Computed values

| Crystal | Space group | Case | Functional | Remark | Result |
|---|---|---|---|---|---|
| PrPdP | P63/mmc | holes | r2SCAN + spin-orbit coupling | The undoped crystal's own electrons and holes change the coefficient by 10 μV/K or more up to 10²¹ per cm³ at 300 K, up to 10²¹ at 600 K and up to 10²¹ at 900 K, and the second set's often at heavier doping and lower temperature too. Those values, of which some even have their sign reversed, hang on the overlap, and on giving electrons and holes the same relaxation time. r2SCAN can close a real gap. In the DFT code and without spin-orbit coupling, HSE06 gives these bands no gap | Seebeck coefficient at 600 K (doping 1e+18 per cm³) -10 μV/K; Seebeck coefficient at 600 K (doping 1e+19 per cm³) -10 μV/K; Seebeck coefficient at 600 K (doping 1e+20 per cm³) -10 μV/K; Seebeck coefficient at 600 K (doping 1e+21 per cm³) -6 μV/K |
| Cu3NbSeS3 | R3m | - | r2SCAN | - | mean phonon frequency (Cu) 129 cm-1; mean phonon frequency (Nb) 239 cm-1; mean phonon frequency (Se) 157 cm-1; mean phonon frequency (S) 270 cm-1 |